DFT results

1. rhombohedral CdIn2O6Ti (10-14) in R3: r2SCAN E_surf 1.17 J/m2
2. monoclinic FIOSn2 in P2_1/m: r2SCAN magnetic moment 0.00 μB/atom
3. hexagonal Ge2MoN4 in P6_3/mmc, gap: HSE06, wavelength: 193, period: 100, width: 30, height: 150: an index that was given by hand (remark: with an index that was given by hand) wire-grid polarizer extinction ratio at 193 nm 43.9 dB, wire-grid transmission for the passed polarisation at 193 nm 28 %, film refractive index at 193 nm 2.17, film extinction coefficient at 193 nm 1.22
4. Sc2ZrNb2Sn2H8 in P4/mmm: r2SCAN formation energy from the elements -0.47 eV per atom
5. cubic Al4LiPd2 in Fd-3m: r2SCAN average volume per atom 15.4 A^3/atom
6. rhombohedral AuO2Sc in R-3m, temperature: 300: Boltzmann equation in r2SCAN isotropic average of the lattice thermal conductivity tensor at 300 K (Boltzmann transport, r2SCAN meta-GGA) 17.81 W/m-K, lowest directional κL at 300 K (r2SCAN, phonon BTE) 15.59 W/m-K, max/min LTC anisotropy at 300 K (DFT-r2SCAN + BTE) 1.43, ⟨Γ/ω⟩ (phonon BTE, r2SCAN, 300 K) 1.61 %, ratio of coherence conductivity κc to total lattice thermal conductivity κL at 300 K (BTE with the r2SCAN functional) 0.81 %
7. trigonal InSe3Si in P-31m, wavelength: 470, thickness: 400, diameter: 20, bias: 0.8, gap: HSE06, bands: semilocal, shift: -0.28: a photodiode's simulation (drift-diffusion from r2SCAN+rVV10 and HSE06, with an input set by hand) (remark: with an input set by hand) photodiode f_3dB 22.64 GHz, quantum efficiency under 470 nm illumination 99 %, bandwidth-efficiency product (BEP) 22.41 GHz, photodiode saturation current density 4671.8 A/cm²
8. monoclinic Cs6Cu2SeSi2Te7 in Pm: r2SCAN r2SCAN high-frequency relative permittivity 4.50
9. tetragonal AgAlCuMgSe4 in I-4: r2SCAN+rVV10 density 4.73 g cm⁻³, energy relative to competing phases 64 meV/atom, cohesion energy 3.67 eV per atom, electronic DOS g(EF) 0.60 per eV per atom
10. monoclinic BiO12TbV2W2 in Pc: r2SCAN+U formation energy from the elements -2.50 eV per atom
11. tetragonal AlPS4 in P-42c: HSE06 with spin-orbit coupling valley splitting energy at the top of the valence band with the HSE06 hybrid functional 0.000 meV, Rashba contribution to the spin texture at the conduction band edge (HSE06) 0.00 %, Rashba-like share of the spin pattern at the top of the valence band (HSE06 hybrid functional) 0.00 %
12. triclinic Al9C10Mg5Y in P1: r2SCANh high-frequency relative permittivity 7.61, wavenumber of the lowest optical phonon at the Γ point 150 cm^-1, highest optical phonon frequency for q → 0 including the nonanalytic term 820 cm^-1